Simulation summary

Rb₂PbTh₂Te₆ (No. 12) by r2SCAN+rVV10 → electron density of states mass 1.8 m_e, effective density of conduction states at 300 K 5.9e+19 per cm³, distance to the next conduction band 0.05 eV, hole mass 1.5 m_e, hole density of states mass 2.6 m_e, effective density of valence states at 300 K 1.1e+20 per cm³
Cs₂Ba₂PuO₆ (No. 12) by DFT (r2SCAN) → electron density of states mass 10 m_e, effective density of conduction states at 300 K 8.5e+20 per cm³, distance to the next conduction band of its spin 0.00 eV, distance to the conduction bottom of the other spin 0.63 eV, hole mass 22 m_e, hole density of states mass 9.9 m_e
C₆H₁₂O₆ (No. 4) by r2SCAN+rVV10 → electron density of states mass 3.3 m_e, effective density of conduction states at 300 K 1.5e+20 per cm³, distance to the next conduction band 0.00 eV, hole mass 6.0 m_e, hole density of states mass 7.0 m_e, effective density of valence states at 300 K 4.7e+20 per cm³
tetraborane(10) (No. 14) by r2SCAN+rVV10 → electron density of states mass 1.2 m_e, effective density of conduction states at 300 K 3.5e+19 per cm³, distance to the next conduction band 0.19 eV, hole mass 5.1 m_e, hole density of states mass 6.1 m_e, effective density of valence states at 300 K 3.7e+20 per cm³
Rb2LiCmCl6 (Fm-3m) by r2SCAN+rVV10 → electron density of states mass 17 m_e, effective density of conduction states at 300 K 1.8e+21 per cm³, distance to the next conduction band of its spin 0.15 eV, distance to the conduction bottom of the other spin 1.05 eV, hole mass 2.6 m_e, hole density of states mass 9.6 m_e
Ba₂Mn₂OSe₂F₂ (No. 139) by DFT (r2SCAN) → electron density of states mass 1.2 m_e, effective density of conduction states at 300 K 3.2e+19 per cm³, distance to the next conduction band of its spin 0.00 eV, hole mass 2.5 m_e, hole density of states mass 5.8 m_e, effective density of valence states at 300 K 3.5e+20 per cm³
Li4Ba2SrAs4 (Immm) by DFT (r2SCAN) → electron density of states mass 1.3 m_e, effective density of conduction states at 300 K 3.9e+19 per cm³, distance to the next conduction band 0.90 eV, hole mass 0.41 m_e, hole density of states mass 0.61 m_e, effective density of valence states at 300 K 1.2e+19 per cm³
BaYAgS₃ (No. 63) by DFT (r2SCAN) → electron density of states mass 0.78 m_e, effective density of conduction states at 300 K 1.7e+19 per cm³, distance to the next conduction band 0.36 eV, hole mass 0.91 m_e, hole density of states mass 0.97 m_e, effective density of valence states at 300 K 2.4e+19 per cm³